DFT results

SnSiGe2 (space group R3m), +2% biaxial strain in the (10-10) plane; PET-OMAD-S (machine-learned potential); volume: 25.3 Å³/atom
ordered ZnS0.4Se0.4Te0.2 (space group R3m), (10-10) in-plane biaxial strain of +1.6%; PBE; volume: 23.8 Å³/atom